First-principles data

According to PBE, NiYSi2 in Cmcm has a density of 5.17 g/cm3, a signed distance to the hull of all other phases (positive above) of -24 meV atom⁻¹, an E_coh of 5.36 eV atom⁻¹ and a DOS(E_F) of 0.38 per eV per atom.

At the r²SCAN level, Al2Mo in P6_222 shows a density of 5.46 g/cm3, a signed distance to the hull of all other phases (positive above) of 186 meV atom⁻¹, an E_coh of 4.44 eV atom⁻¹ and a DOS(E_F) of 0.64 per eV per atom.

According to PBE, CuCo4La in P-6m2 has a density of 8.24 g/cm3, a signed distance to the hull of all other phases (positive above) of 65 meV atom⁻¹, an E_coh of 4.66 eV atom⁻¹ and a DOS(E_F) of 1.06 per eV per atom.

According to r²SCAN, CrLaOTe in P4/nmm has a density of 6.46 g/cm3 and an E_coh of 5.21 eV atom⁻¹.